{"formula": "two-atom system of uncharged Ni and Rh in free space", "case": "lowest electronic state found, classical scattering by the repulsive part of the potential, by centre-of-mass energy", "xc": "scalar-relativistic CCSD(T)", "remark": "not checked against measurements; less sure, as one determinant describes the pair poorly", "momentum-transfer cross section (at 100 eV) [Å²]": 3.84, "momentum-transfer cross section (at 300 eV) [Å²]": 2.45, "momentum-transfer cross section (at 1000 eV) [Å²]": 1.39, "momentum-transfer cross section (at 3000 eV) [Å²]": 0.761}
{"formula": "two-atom system of uncharged Lu and Au in free space", "case": "lowest electronic state found, classical scattering by the repulsive part of the potential, by centre-of-mass energy", "xc": "scalar-relativistic PBE0", "remark": "not checked against measurements", "momentum-transfer cross section (at 100 eV) [Å²]": 5.35, "momentum-transfer cross section (at 300 eV) [Å²]": 3.58, "momentum-transfer cross section (at 1000 eV) [Å²]": 2.16, "momentum-transfer cross section (at 3000 eV) [Å²]": 1.28}
{"formula": "an isolated pair of neutral Sr and Rh atoms", "case": "lowest electronic state found, classical scattering by the repulsive part of the potential, by centre-of-mass energy", "xc": "scalar-relativistic CCSD(T)", "remark": "not checked against measurements; less sure, as one determinant describes the pair poorly", "momentum-transfer cross section (at 100 eV) [Å²]": 4.54, "momentum-transfer cross section (at 300 eV) [Å²]": 3.01, "momentum-transfer cross section (at 1000 eV) [Å²]": 1.73, "momentum-transfer cross section (at 3000 eV) [Å²]": 0.901}
{"formula": "two-atom system of uncharged He and N in free space", "case": "lowest electronic state found, classical scattering by the repulsive part of the potential, by centre-of-mass energy", "xc": "scalar-relativistic CCSD(T)", "remark": "not checked against measurements", "momentum-transfer cross section (at 100 eV) [Å²]": 0.573, "momentum-transfer cross section (at 300 eV) [Å²]": 0.255, "momentum-transfer cross section (at 1000 eV) [Å²]": 0.0760, "momentum-transfer cross section (at 3000 eV) [Å²]": 0.0184}
{"formula": "two-atom system of uncharged Mo and Lu in free space", "case": "lowest electronic state found, classical scattering by the repulsive part of the potential, by centre-of-mass energy", "xc": "scalar-relativistic r²SCAN", "remark": "not checked against measurements", "momentum-transfer cross section (at 100 eV) [Å²]": 4.69, "momentum-transfer cross section (at 300 eV) [Å²]": 3.13, "momentum-transfer cross section (at 1000 eV) [Å²]": 1.85, "momentum-transfer cross section (at 3000 eV) [Å²]": 1.04}
{"formula": "two-atom system of uncharged Sc and As in free space", "case": "lowest electronic state found, classical scattering by the repulsive part of the potential, by centre-of-mass energy", "xc": "scalar-relativistic MP2", "remark": "not checked against measurements; less sure, as one determinant describes the pair poorly", "momentum-transfer cross section (at 100 eV) [Å²]": 3.88, "momentum-transfer cross section (at 300 eV) [Å²]": 2.31, "momentum-transfer cross section (at 1000 eV) [Å²]": 1.14, "momentum-transfer cross section (at 3000 eV) [Å²]": 0.568}
{"formula": "an isolated pair of neutral Li and Na atoms", "case": "lowest electronic state found, classical scattering by the repulsive part of the potential, by centre-of-mass energy", "xc": "scalar-relativistic ωB97M-V", "remark": "not checked against measurements", "momentum-transfer cross section (at 100 eV) [Å²]": 1.23, "momentum-transfer cross section (at 300 eV) [Å²]": 0.535, "momentum-transfer cross section (at 1000 eV) [Å²]": 0.167, "momentum-transfer cross section (at 3000 eV) [Å²]": 0.0506}
{"formula": "two-atom system of uncharged He and Br in free space", "case": "lowest electronic state found, classical scattering by the repulsive part of the potential, by centre-of-mass energy", "xc": "scalar-relativistic r²SCAN", "remark": "not checked against measurements", "momentum-transfer cross section (at 100 eV) [Å²]": 1.45, "momentum-transfer cross section (at 300 eV) [Å²]": 0.712, "momentum-transfer cross section (at 1000 eV) [Å²]": 0.263, "momentum-transfer cross section (at 3000 eV) [Å²]": 0.0938}
{"formula": "an isolated pair of neutral C and Te atoms", "case": "lowest electronic state found, classical scattering by the repulsive part of the potential, by centre-of-mass energy", "xc": "scalar-relativistic r²SCAN", "remark": "not checked against measurements", "momentum-transfer cross section (at 100 eV) [Å²]": 2.98, "momentum-transfer cross section (at 300 eV) [Å²]": 1.67, "momentum-transfer cross section (at 1000 eV) [Å²]": 0.791, "momentum-transfer cross section (at 3000 eV) [Å²]": 0.340}
{"formula": "two-atom system of uncharged Mg and Sn in free space", "case": "lowest electronic state found, classical scattering by the repulsive part of the potential, by centre-of-mass energy", "xc": "scalar-relativistic CCSD(T)", "remark": "not checked against measurements; less sure, as one determinant describes the pair poorly", "momentum-transfer cross section (at 300 eV) [Å²]": 2.27, "momentum-transfer cross section (at 1000 eV) [Å²]": 1.12, "momentum-transfer cross section (at 3000 eV) [Å²]": 0.530}
{"formula": "two-atom system of uncharged S and Bi in free space", "case": "lowest electronic state found, classical scattering by the repulsive part of the potential, by centre-of-mass energy", "xc": "scalar-relativistic MP2", "remark": "not checked against measurements", "momentum-transfer cross section (at 100 eV) [Å²]": 4.66, "momentum-transfer cross section (at 300 eV) [Å²]": 2.83, "momentum-transfer cross section (at 1000 eV) [Å²]": 1.51}
{"formula": "two-atom system of uncharged Cu and As in free space", "case": "lowest electronic state found, classical scattering by the repulsive part of the potential, by centre-of-mass energy", "xc": "scalar-relativistic PBE0", "remark": "not checked against measurements", "momentum-transfer cross section (at 100 eV) [Å²]": 3.60, "momentum-transfer cross section (at 300 eV) [Å²]": 2.31, "momentum-transfer cross section (at 1000 eV) [Å²]": 1.27, "momentum-transfer cross section (at 3000 eV) [Å²]": 0.645}
{"formula": "two-atom system of uncharged Nb and Sn in free space", "case": "lowest electronic state found, classical scattering by the repulsive part of the potential, by centre-of-mass energy", "xc": "scalar-relativistic ωB97M-V", "remark": "not checked against measurements", "momentum-transfer cross section (at 100 eV) [Å²]": 5.34, "momentum-transfer cross section (at 300 eV) [Å²]": 3.34, "momentum-transfer cross section (at 1000 eV) [Å²]": 1.86, "momentum-transfer cross section (at 3000 eV) [Å²]": 1.01}
{"formula": "two-atom system of uncharged P and Rh in free space", "case": "lowest electronic state found, classical scattering by the repulsive part of the potential, by centre-of-mass energy", "xc": "scalar-relativistic LDA", "remark": "not checked against measurements", "momentum-transfer cross section (at 100 eV) [Å²]": 3.55, "momentum-transfer cross section (at 300 eV) [Å²]": 2.27, "momentum-transfer cross section (at 1000 eV) [Å²]": 1.17, "momentum-transfer cross section (at 3000 eV) [Å²]": 0.566}
{"formula": "two-atom system of uncharged Sc and Sn in free space", "case": "lowest electronic state found, classical scattering by the repulsive part of the potential, by centre-of-mass energy", "xc": "scalar-relativistic Hartree-Fock", "remark": "not checked against measurements", "momentum-transfer cross section (at 100 eV) [Å²]": 4.79, "momentum-transfer cross section (at 300 eV) [Å²]": 2.79, "momentum-transfer cross section (at 1000 eV) [Å²]": 1.43, "momentum-transfer cross section (at 3000 eV) [Å²]": 0.724}
{"formula": "two-atom system of uncharged Nb and Ag in free space", "case": "lowest electronic state found, classical scattering by the repulsive part of the potential, by centre-of-mass energy", "xc": "scalar-relativistic MP2", "remark": "not checked against measurements", "momentum-transfer cross section (at 100 eV) [Å²]": 4.77, "momentum-transfer cross section (at 300 eV) [Å²]": 3.10, "momentum-transfer cross section (at 1000 eV) [Å²]": 1.80, "momentum-transfer cross section (at 3000 eV) [Å²]": 0.970}
{"formula": "two-atom system of uncharged O and Tl in free space", "case": "lowest electronic state found, classical scattering by the repulsive part of the potential, by centre-of-mass energy", "xc": "scalar-relativistic CCSD(T)", "remark": "not checked against measurements", "momentum-transfer cross section (at 100 eV) [Å²]": 3.26, "momentum-transfer cross section (at 300 eV) [Å²]": 1.97, "momentum-transfer cross section (at 1000 eV) [Å²]": 1.01, "momentum-transfer cross section (at 3000 eV) [Å²]": 0.488}
{"formula": "an isolated pair of neutral K and Kr atoms", "case": "lowest electronic state found, classical scattering by the repulsive part of the potential, by centre-of-mass energy", "xc": "scalar-relativistic PBE0", "remark": "not checked against measurements", "momentum-transfer cross section (at 100 eV) [Å²]": 4.53, "momentum-transfer cross section (at 300 eV) [Å²]": 2.54, "momentum-transfer cross section (at 1000 eV) [Å²]": 1.20, "momentum-transfer cross section (at 3000 eV) [Å²]": 0.576}
{"formula": "two-atom system of uncharged He and Cl in free space", "case": "lowest electronic state found, classical scattering by the repulsive part of the potential, by centre-of-mass energy", "xc": "scalar-relativistic LDA", "remark": "not checked against measurements", "momentum-transfer cross section (at 100 eV) [Å²]": 1.11, "momentum-transfer cross section (at 300 eV) [Å²]": 0.533, "momentum-transfer cross section (at 1000 eV) [Å²]": 0.177, "momentum-transfer cross section (at 3000 eV) [Å²]": 0.0513}
{"formula": "an isolated pair of neutral F and Kr atoms", "case": "lowest electronic state found, classical scattering by the repulsive part of the potential, by centre-of-mass energy", "xc": "scalar-relativistic r²SCAN", "remark": "not checked against measurements", "momentum-transfer cross section (at 100 eV) [Å²]": 2.71, "momentum-transfer cross section (at 300 eV) [Å²]": 1.64, "momentum-transfer cross section (at 1000 eV) [Å²]": 0.794, "momentum-transfer cross section (at 3000 eV) [Å²]": 0.355}
{"formula": "two-atom system of uncharged Br and Ag in free space", "case": "lowest electronic state found, classical scattering by the repulsive part of the potential, by centre-of-mass energy", "xc": "scalar-relativistic MP2", "remark": "not checked against measurements", "momentum-transfer cross section (at 100 eV) [Å²]": 4.54, "momentum-transfer cross section (at 300 eV) [Å²]": 2.97, "momentum-transfer cross section (at 1000 eV) [Å²]": 1.68, "momentum-transfer cross section (at 3000 eV) [Å²]": 0.875}
{"formula": "an isolated pair of neutral Cl and Zr atoms", "case": "lowest electronic state found, classical scattering by the repulsive part of the potential, by centre-of-mass energy", "xc": "scalar-relativistic MP2", "remark": "not checked against measurements; less sure, as one determinant describes the pair poorly", "momentum-transfer cross section (at 100 eV) [Å²]": 4.07, "momentum-transfer cross section (at 300 eV) [Å²]": 2.45, "momentum-transfer cross section (at 1000 eV) [Å²]": 1.20, "momentum-transfer cross section (at 3000 eV) [Å²]": 0.575}
{"formula": "S + S system (two neutral atoms in free space)", "case": "lowest electronic state found, classical scattering by the repulsive part of the potential, by centre-of-mass energy", "xc": "scalar-relativistic Hartree-Fock", "remark": "not checked against measurements", "momentum-transfer cross section (at 100 eV) [Å²]": 3.23, "momentum-transfer cross section (at 300 eV) [Å²]": 1.78, "momentum-transfer cross section (at 1000 eV) [Å²]": 0.777, "momentum-transfer cross section (at 3000 eV) [Å²]": 0.328}
{"formula": "two-atom system of uncharged Ti and Rh in free space", "case": "lowest electronic state found, classical scattering by the repulsive part of the potential, by centre-of-mass energy", "xc": "scalar-relativistic LDA", "remark": "not checked against measurements", "momentum-transfer cross section (at 100 eV) [Å²]": 3.57, "momentum-transfer cross section (at 300 eV) [Å²]": 2.34, "momentum-transfer cross section (at 1000 eV) [Å²]": 1.34, "momentum-transfer cross section (at 3000 eV) [Å²]": 0.690}